HISS predicts that an N dangling bond (backed by three Ga) with added F near the interface of SiO2 on the polar faces of GaN (1.1 Å into the GaN from interface 2, the N face, (000-1), of GaN against SiO2) (remark: one site in one model; the site was built around H, so may be tight; a lower structure may be missing; not checked against measurements) has a passivation reaction energy (negative if exothermic) exchanging atoms with F2 molecules (Fermi level at mid-gap of GaN) of -1.23 eV and a passivation reaction energy (negative if exothermic) from HF, releasing 1/2 H2 (Fermi level at mid-gap of GaN) of 1.81 eV.